LiCaBr5 (Pnma) by r2SCAN -> bulk modulus 13 GPa
trigonal HgIn$_{2}$S$_{2}$ (P$\bar{3}$m1), (0001) facet by r2SCAN -> valence band maximum below the vacuum level 6.41 eV